Simulation summary

a-InGaZnO₄ (6.9 OH/nm²), surface Ga atom (bonded to 4 O, and to Cl of the adsorbate; 1.0 Å below the adsorbate-free surface's top heavy atom) beside the adsorbed product of the step O-H* + TiCl4 → O-TiCl3* + HCl, coverage 0.86 per nm² by HSE06 ΔSCF on r2SCAN+rVV10 geometries (remark: its lab check passed, but had no case like this; one small patch, and a learned potential made the glass; the surface is metastable, as it has a lower form; its calibration, in a metal, may not carry over; the product may have lower forms) -> Ga 2p3/2 core ionization energy (relative to the vacuum level of the surface with no adsorbate, calibrated using one experimental peak) 1122.46 eV